Calculated properties

Calculations on boron-doped wurtzite AlN (25% of cation sites) with dopants only in alternate basal planes (Al36B12N48 periodic cell, no epitaxial constraint, relaxed lattice) with DFT-r2SCAN (remark: the same calculation in r2SCAN+rVV10 missed its lab check) yield an ε_xx^∞ (x ⊥ c) of 4.41 and an ε∞ (E ∥ c) of 4.50.